DFT results

Neutral O in an interstitial position in Zn3Hg2Se2Te3 in Cm (30-atom host supercell) was studied in HSE06, where its calculated maximum gap around the Fermi energy equals 0.750 eV and its calculated E_gap (HOMO-LUMO) equals 0.750 eV.
Within SevenNet-l3i5 (machine-learned potential), TiCrCN in P4mm is found to have a cell volume per atom of 9 Å^3/atom.
Sn2Se3(10-11) surface in R-3c (film 8.7 angstroms in thickness) was studied in r2SCAN, where its electronic DOS in a window of about ±0.2 eV centered on the Fermi energy equals 0.464 states/eV per atom.
Within MACE-MPA-0 (machine-learned potential), Co2La2Mg3 in C2/m is found to have a frequency of the lowest Γ-point optical mode (negative values denote imaginary frequencies) of 67.70 1/cm.
VWZr2C4 in R3m was studied in r2SCAN, where its ΔE_f equals -0.6 eV/atom.
Sb at the Ti position in L12 Pd3Ti in Pm-3m (on 1 of 8 sublattice sites) was studied in revTPSS (remark: doubtful: it includes the strain energy of another functional's geometry), where its substitutional energy equals 0.9 eV.
A neutral Ba vacancy (site 1 of 2) in Ta2ZrBa3O9 in P4/mmm (30-site supercell, all Δμ = 0 relative to the elemental phases) was studied in MACE-MPA-0 (machine-learned potential), where its formation enthalpy equals 1.2 eV.
Within mBEEF, the (11-20) surface of SrNiSi2 in R3m (3.9 Å film) (remark: doubtful: it includes the strain energy of another functional's geometry) is found to have a γ_surf of 0.9 J/m².
AlPd2Sr in R-3m was studied in PBEsol, where its bulk elastic modulus equals 62 GPa.
A sheet of ZnPS3 in R-3 (4 layers) was studied in LDA, where its ionization potential equals 6.2 eV.
Within HLE17, Pd at the Ga position (site 1 of 2) in Ga4CaO7 in C2/c (12.5% Pd doping) is found to have a net magnetic moment of the simulation cell (spin only) of 1 Bohr magnetons and a maximum spin magnetic moment on a single atom of 0.516 Bohr magnetons.
A neutral Ge vacancy (site 1 of 6) in Sn3Ge3Si in P1 (42-atom cell, from the pure elements) was studied in LDA (remark: doubtful: it includes the strain energy of another functional's geometry), where its formation enthalpy equals 2.3 eV.
Cu substituting for Pd (5-fold site) in LaPd2SbP in Cmme (1 in 12) was studied in r2SCAN+SOC, where its electronic DOS in a window of about ±0.4 eV centered on the Fermi energy equals 0.385 states/eV per atom.
Pt2RhSc in C2/m was studied in HSE06, where its electronic DOS in a window of about ±0.4 eV centered on the Fermi energy equals 0.596 states/eV per atom.
Within r2SCAN, ordered Hf0.5Zr1.5Au in P4mm is found to have an a of 3.281 Å, a unit cell dimension c of 11.67 Å, a calculated density of 11.18 g/cm3, a nearest-neighbor distance averaged over all atoms of 2.968 Å and a minimum interatomic distance of 2.911 Å.
The (11-20) surface of KZnP in P-6m2 (8.1 Å film) was studied in r2SCAN+rVV10, where its γ_surf equals 0.7 J/m².
Within SG4, MgCd5La8Ge2 in I4/mmm is found to have an electronic DOS in a window of about ±0.4 eV centered on the Fermi energy of 0.966 states/eV per atom and a ΔH_mix relative to Mg3La4Ge (P4/mmm) and Cd3La4Ge (P4/mmm) of 1.687 meV per atom.
Within r2SCAN, Sn at the Al position in AlPd3 in I4/mcm (on 1 of 8 sublattice sites) is found to have a substitutional energy of 0.8 eV.
Within HSE06, TiCoPtAl in I-4m2 (remark: doubtful: the average over energy may be far from the value at the Fermi level itself, and can even change the other way) is found to have an electronic DOS in a window of about ±0.4 eV centered on the Fermi energy of 0.125 states/eV per atom.
A neutral Co vacancy (site 4 of 4) in GaCo8Mn4Si3 in R-3m (48-atom host supercell) was studied in PBEsol, where its average outward breathing displacement of the defect's nearest neighbours equals -0.117 Å and its maximum atomic displacement in the host lattice equals 0.201 Å.
AlMg2NaSeS3 in Cm was studied in PBEsol, where its calculated bandgap equals 3.0 eV.
Zn6S5Te(100) surface in C2 (film 5.8 angstroms in thickness) was studied in HISS, where its ionization potential equals 6.5 eV.
Within PBEsol, Ni3Ti3GeSi2 in P-62m is found to have a cell volume per atom of 13 Å^3/atom.
Within WC, neutral interstitial Co in CoBaS2O8 in C2/m (36-atom host supercell) is found to have a net magnetic moment of the simulation cell (spin only) of 9.999 Bohr magnetons and a maximum spin magnetic moment on a single atom of 2.285 Bohr magnetons.